Calculated properties

With DFT (PBEsol), we obtain for Ba substituting for K in KGaH (C2/m) (1 in 24) (remark: doubtful) a substitution energy of -0.56 eV.
With r2SCAN+D4+SOC, we obtain for the (100) facet of AsIn₃P₂ (No. 31) (d_slab = 10.5 Å) (remark: doubtful: it includes the strain energy of another functional's geometry) a surface formation energy of 0.76 J/m^2.
With BLYP, we obtain for the (010) facet of Cd₂MgSSe₂ (No. 71) (d_slab = 11.0 Å) an ionization potential of 4.90 eV.
Calculations on Ge₂SiSn (No. 164) with MACE-MPA-0 (machine-learned potential) yield a volume per atom of 25.4 Å³ per atom.
Calculations on the neutral V_Ir defect (site 1 of 3) in Ir₅Ru (No. 65) (36-site supercell, μ_Ru at the Ru-rich limit) with r2SCAN+SOC (remark: doubtful: it includes the strain energy of another functional's geometry) yield a formation enthalpy of 2.44 eV.
Calculations on CrScW₄ (No. 8) with DFT (PBEsol) yield an average DOS within approximately ±0.4 eV of the Fermi level of 0.747 states/eV per atom and an enthalpy of mixing ΔH_mix from the C2/m end members ScCr₅ and ScW₅ of 8.521 meV/atom.
With HISS, we obtain for Zn substituting for Al in Y2Cu4AlGe3 (P-4m2) (1 in 4) an average DOS within approximately ±0.4 eV of the Fermi level of 0.255 states/eV per atom.
Calculations on GeTeSe (P21/c) with DFT-LDA (remark: doubtful: it includes the strain energy of another functional's geometry) yield a formation energy from the elements of -0.05 eV/atom.
With r2SCAN+rVV10, we obtain for the (001) facet of Cu₆MnPt₂ (No. 12) (d_slab = 11.1 Å) (remark: not the ground state) a WF of 4.94 eV.
Calculations on the As_Zn defect in O₂Zn (No. 205) (1-in-16 replacement) with PBEsol+D3(BJ) (remark: doubtful: it includes the strain energy of another functional's geometry) yield a substitution energy of 3.50 eV.
With HSE06 hybrid DFT, we obtain for the (100) facet of Al₅As₃P₂ (No. 5) (d_slab = 17.7 Å) a calculated smallest direct gap of 1.167 eV.
With PET-OMAD-S (machine-learned potential), we obtain for the neutral V_Te defect (site 2 of 5) in MoSe₃Te₅W₃ (No. 8) (24 atoms per supercell, pure elements as reference) (remark: doubtful: it includes the strain energy of another functional's geometry) a formation enthalpy of 2.63 eV.
With r2SCAN meta-GGA, we obtain for AuNiPd₂ (No. 123) an average DOS within approximately ±0.2 eV of the Fermi level of 0.742 states/eV per atom, a mean Fermi velocity ⟨vF⟩ of 3.863 10⁵ m/s, a spin polarization near the Fermi level of -66.37 % and a maximum atom-resolved spin moment of 1.105 μ_B.
With r2SCAN meta-GGA, we obtain for Laves phase Bi₂Rb (remark: doubtful: the k-mesh, or the interpolation on it, may be too coarse) an average DOS within approximately ±0.4 eV of the Fermi level of 0.269 states/eV per atom.
With r2SCAN meta-GGA, we obtain for the neutral V_N defect in famatinite-type Ga₃InN₄ (32 atoms per supercell, pure elements as reference) a formation enthalpy of 3.16 eV.
Calculations on the neutral Mn_Zn defect in Mn₃O₇Zn (No. 148) (44 atoms per supercell, pure elements as reference) with DFT (PBEsol) (remark: not the ground state) yield a formation enthalpy of 0.35 eV.
With DFT (PBEsol), we obtain for a (001) film of Ga₆Ir₄Y (~9 Å thick, indexed on the ordered crystal's axes, outermost Ga replaced by Al) a mean distance to the closest neighbouring atom of 2.490 Å, a vertical height h between the lowest and highest atoms of 8.032 Å and a substituent–host NN distance in the slab of 2.487 Å.
Calculations on a neutral S vacancy (site 4 of 4) in VMo2TaS8 (P-6m2) (36-atom cell, from the pure elements) with HSE06+D3(BJ) (remark: doubtful: it includes the strain energy of another functional's geometry) yield a formation enthalpy of 1.78 eV.
With r2SCAN+rVV10, we obtain for a sheet of CoSe (No. 166) (2-layer stack) a mean distance to the closest neighbouring atom of 2.263 Å, a vertical height h between the lowest and highest atoms of 9.235 Å and a mean layer spacing of 6.184 Å.
Calculations on the neutral La_Ba defect in BaBiLa (No. 139) (30 atoms per supercell, pure elements as reference) with vdW-DF (remark: doubtful: it includes the strain energy of another functional's geometry) yield a formation enthalpy of 0.61 eV.
Calculations on the neutral V_Se defect (site 2 of 2) in Cd₃SeTe₂ (No. 8) (36-atom simulation cell) with r2SCAN meta-GGA yield a mean radial displacement of the defect's first coordination shell (positive outward) of -0.248 Å and a maximum host-atom displacement Δr_max of 0.810 Å.
With r2SCAN+SOC, we obtain for the (010) surface of La3Pt3Ge (P-1) (10.9 Å film) a WF of 2.57 eV.
Calculations on CoLa₆Sn₂ (No. 189) with DFT (PBEsol) yield an average DOS within approximately ±0.4 eV of the Fermi level of 1.212 states/eV per atom, a G_Hill of 17.54 GPa, an E_Hill of 47.13 GPa, a c11 of 75.14 GPa, a c12 of 40.40 GPa and a c13 of 39.69 GPa.
With r2SCAN meta-GGA, we obtain for the (100) facet of β-Cu₄Ti (d_slab = 8.9 Å) a calculated energy band gap of 0.00 eV.
Calculations on the (100) facet of GeIrPd (No. 129) (d_slab = 5.8 Å) with r2SCAN meta-GGA yield a mean distance to the closest neighbouring atom of 2.453 Å, a height difference between the highest and lowest nuclei in the film of 4.090 Å and a min. internuclear distance of 2.441 Å.
With DFT-LDA, we obtain for Co₂HfSi₄TiZr₂ (No. 21) a magnetic moment of 0.15 μB per atom.
Calculations on Ga substituting for Sn (8-fold site) in Ni6Cu4Sn3Bi (Cm) (1 in 9) with HSE06 hybrid DFT yield an average DOS within approximately ±0.4 eV of the Fermi level of 0.321 states/eV per atom.
With DFT (PBEsol), we obtain for the Al_Mg defect (6-fold site) in Mg₃Nb₆O₁₁ (No. 164) (1-in-6 replacement) a substitution energy of 0.29 eV.
With r2SCAN meta-GGA, we obtain for the neutral V_Al defect (site 1 of 3) in Al₃Ga₃InN₇ (No. 160) (42-atom simulation cell) (remark: doubtful: the moment doesn't fit the electron count, so bands are partly filled on this k-mesh) a total spin moment per cell of 2.843 μ_B and a maximum atom-resolved spin moment of 0.610 μ_B.
With vdW-DF, we obtain for the (10-10) facet of Ba₃FeO₆Sb₂ (No. 164) (d_slab = 5.0 Å) (remark: not the ground state; doubtful: it includes the strain energy of another functional's geometry) a surface formation energy of 0.60 J/m^2.
Calculations on the (110) facet of LaS₄Tl₅ (No. 12) (d_slab = 8.1 Å) with r2SCAN meta-GGA yield a mean distance to the closest neighbouring atom of 2.775 Å, a height difference between the highest and lowest nuclei in the film of 7.404 Å and a min. internuclear distance of 2.677 Å.
When IrNb (phase not stated) is measured, the band gap is 0 eV (a metal, no gap). With DFT (PBEsol), we obtain for IrNb (No. 51) a calculated energy band gap of 0.00 eV.